- AlP(110) with a Sb₂Te₃(0001) overlayer: r2SCAN+rVV10 with HSE06 band edges valence band step from AlP to Sb₂Te₃ 0.766 eV, conduction band step from AlP to Sb₂Te₃ -1.29 eV
- ZrO₂/GaN interface: dielectric-dependent PBE0 (remark: a learned potential made the glass) theoretical band gap of the dielectric 5.45 eV
- Amm2 BaTiO3(100) on F-43m GaAs(100), fit 2: r2SCAN+rVV10 interface separation energy 1.31 J/m², shortest interfacial contact distance 1.87 Å, interface dipole -0.128 eV
- OsTa electrode on SiO₂: r2SCAN meta-GGA (remark: a learned potential made the glass) effective work function 3.99 eV, electrode work function (WF) after interface cleavage 4.14 eV, rigid work of separation 1.91 J/m²
- Fm-3m K2Te(111) on P3221 SiO2(01-11): r2SCAN+rVV10 interface separation energy 0.0979 J/m², interface dipole -0.415 eV
- I-42d CuGaTe2(110) on Immm CsS(101), fit 2: r2SCAN+rVV10 with HSE06 band edges valence band step from CsS to CuGaTe₂ 0.417 eV, conduction band step from CsS to CuGaTe₂ -1.09 eV
- Cu(111)/cubic GeTe(100) interface: r2SCAN+rVV10 shortest interfacial contact distance 2.50 Å, interface dipole 0.683 eV
- Ag₃PS₄(110) with a hexagonal GaN(101̄0) overlayer: r2SCAN+rVV10 with HSE06 band edges valence band step from Ag₃PS₄ to GaN -0.618 eV, conduction band step from Ag₃PS₄ to GaN 0.285 eV
- LaOBr/HfNBr bilayer: HSE06 with r2SCAN's spin-orbit shift theoretical bandgap of HfNBr 2.97 eV, theoretical bandgap of LaOBr 5.54 eV
- cubic CdS(110)/YPtSb(110) interface: r2SCAN+rVV10 interface separation energy 1.13 J/m², shortest interfacial contact distance 2.56 Å, interface dipole 0.904 eV
- Mo(110)/Pd₇Se₄(110) interface: r2SCAN+rVV10 interface separation energy 3.63 J/m², shortest interfacial contact distance 2.52 Å
- CoCr₂O₄(100) with a TiN(100) overlayer: r2SCAN+rVV10 with HSE06 band edges (remark: this method failed a lab check: a barrier's change between two metals on one substrate) φBn 1.91 eV, φBp 1.94 eV